Calculated properties

[r2SCAN + spin-orbit coupling] Y2Ru3Ga (P63/mmc, no. 194): orbital moments (spins along c, Ru) = 0.052 μB, orbital moments (spins along c, Ga) = -0.002 μB, orbital moments (spins along a, Y) = -0.011 μB, orbital moments (spins along a, Ru) = 0.053 μB, orbital moments (spins along a, Ga) = -0.005 μB